First-principles data

monoclinic zirconium germanate (space group P21/m) | rigid-ion Morse (force field) (remark: doubtful: it relaxed to a cell whose proportions differ from the given one's by over 8%) | lowest optical phonon at the zone centre (negative if imaginary): 69.89 cm⁻¹
CuPt-ordered InGaP2 (space group R3m), -2% biaxial strain in the (0001) plane | GFN1-xTB (tight binding) | lowest optical phonon at the zone centre (negative if imaginary): 51.48 cm⁻¹
LiAgClBr (space group P4/mmm), -2.4% biaxial strain in the (100) plane | PBE (remark: doubtful) | lowest optical phonon at the zone centre (negative if imaginary): -114.6 cm⁻¹
trigonal tantalum molybdenum nitride (TaMo7N8) (space group P3m1) | PET-OMat-S (machine-learned potential) | lowest optical phonon at the zone centre (negative if imaginary): -62.91 cm⁻¹
orthorhombic ordered CdS0.5Se0.5 (space group Pmn21), with the lattice vectors of Sn2SSe | rVV10 | lowest optical phonon at the zone centre (negative if imaginary): 13.30 cm⁻¹
rhombohedral ZrSi2N4 (space group R3m) | PBEsol | lowest optical phonon at the zone centre (negative if imaginary): 135.1 cm⁻¹ | mean electronic relative permittivity: 7.959
trigonal Na3Bi2PS6 (space group P-3m1) | MACE-MPA-0 (machine-learned potential) | lowest optical phonon at the zone centre (negative if imaginary): -244.3 cm⁻¹
famatinite-type Ga0.75Al0.25As, under biaxial strain of +1.5% in the (100) plane | rev-vdW-DF2 | lowest optical phonon at the zone centre (negative if imaginary): 56.78 cm⁻¹
monoclinic Ge2Bi2Te5 (space group Cm) | PET-OMAD-S (machine-learned potential) | lowest optical phonon at the zone centre (negative if imaginary): -67.64 cm⁻¹
HfSeTe, two-dimensional crystal, biaxially strained in plane by +6% | PBEsol | lowest optical phonon at the zone centre (negative if imaginary): 80.79 cm⁻¹
trigonal PbCd2SSe2 (space group P-3m1), (0001) in-plane biaxial strain of +3.6%, no out-of-plane cell relaxation | PBE | lowest optical phonon at the zone centre (negative if imaginary): -84.91 cm⁻¹
orthorhombic ordered Sc0.75Al0.25N (space group Pmmm), under biaxial strain of -0.75% in the (100) plane | MACE-MPA-0 (machine-learned potential) | lowest optical phonon at the zone centre (negative if imaginary): 92.09 cm⁻¹
hexagonal potassium antimonide, under biaxial strain of +2% in the (0001) plane | LDA | lowest optical phonon at the zone centre (negative if imaginary): 36.32 cm⁻¹
hexagonal ordered Ge0.25Si0.75 (space group P-6m2) | Tersoff (force field) | lowest optical phonon at the zone centre (negative if imaginary): 86.44 cm⁻¹
tetragonal InBiOTe (space group P4/nmm) | SevenNet-l3i5 (machine-learned potential) | lowest optical phonon at the zone centre (negative if imaginary): -51.06 cm⁻¹
tetragonal WHfCN (space group P4/mmm) | PBEsol | lowest optical phonon at the zone centre (negative if imaginary): 99.86 cm⁻¹
C11b molybdenum disilicide | PBEsol | lowest optical phonon at the zone centre (negative if imaginary): 278.2 cm⁻¹
hexagonal CoSn intermetallic (space group P63/mmc) | CHGNet 0.3.0 (machine-learned potential) | lowest optical phonon at the zone centre (negative if imaginary): 87.18 cm⁻¹
orthorhombic FeSeS (space group Pmn21), under biaxial strain of -2.4% in the (100) plane | PBEsol | lowest optical phonon at the zone centre (negative if imaginary): 169.4 cm⁻¹
hexagonal B2NP (space group P-6m2) | vdW-DF-C09 | lowest optical phonon at the zone centre (negative if imaginary): -299.8 cm⁻¹
cubic Ag3Zn intermetallic (space group Pm-3m) | PET-OMat-S (machine-learned potential) | lowest optical phonon at the zone centre (negative if imaginary): 93.70 cm⁻¹
monoclinic tungsten chromium oxide (WCrO6) (space group Pm) | PET-OMAD-S+D3(BJ) (machine-learned potential) | lowest optical phonon at the zone centre (negative if imaginary): 28.86 cm⁻¹
hcp Hf (space group P63/mmc) | r2SCAN | lowest optical phonon at the zone centre (negative if imaginary): 88.67 cm⁻¹
orthorhombic ordered Hf0.5Zr0.5O2 (space group Cmmm), (001) in-plane biaxial strain of -3%, no out-of-plane cell relaxation | PBEsol | lowest optical phonon at the zone centre (negative if imaginary): -72.81 cm⁻¹ | mean electronic relative permittivity: 4.960 | long-wavelength refractive index (mean over directions): 2.227
trigonal GaAlNAs (space group P3m1) | PET-OMAD-S (machine-learned potential) | lowest optical phonon at the zone centre (negative if imaginary): 79.26 cm⁻¹
trigonal tin platinum sulfide (SnPtS4) (space group P-3m1) | LDA | lowest optical phonon at the zone centre (negative if imaginary): 44.05 cm⁻¹
hexagonal tantalum diboride (space group P6/mmm), with the lattice vectors of VB2 | PBEsol | lowest optical phonon at the zone centre (negative if imaginary): 556.8 cm⁻¹
rhombohedral ordered InP0.2Sb0.8 (space group R3m) | PET-OMat-S (machine-learned potential) | lowest optical phonon at the zone centre (negative if imaginary): 20.01 cm⁻¹
In3GaSb2P2 (space group Cmm2) | PBEsol | lowest optical phonon at the zone centre (negative if imaginary): 45.49 cm⁻¹
orthorhombic rubidium tantalate (space group Amm2) | SevenNet-l3i5 (machine-learned potential) | lowest optical phonon at the zone centre (negative if imaginary): 60.47 cm⁻¹
tetragonal Li2SrGa2 intermetallic (space group I4/mmm), under biaxial strain of +2% in the (001) plane | PBEsol | lowest optical phonon at the zone centre (negative if imaginary): 69.69 cm⁻¹
Co2PtNi (space group P4/mmm) | SevenNet-l3i5 (machine-learned potential) | lowest optical phonon at the zone centre (negative if imaginary): 61.53 cm⁻¹